- Cs4Ca2Cl4IBr3 (No. 38): HSE06 hybrid DFT nearest-neighbor distance averaged over Br atoms 2.897 Å
- Cs2MgBrCl3 (No. 71): HSE06 hybrid DFT nearest-neighbor distance averaged over Br atoms 2.698 Å
- Rb2CuAuI2Br4 (No. 69): HSE06 hybrid DFT nearest-neighbor distance averaged over Br atoms 2.371 Å
- ordered MoBr3.5Cl0.5 (No. 8): r²SCAN+rVV10 nearest-neighbor distance averaged over Br atoms 2.517 Å, nearest-neighbor distance averaged over Cl atoms 2.374 Å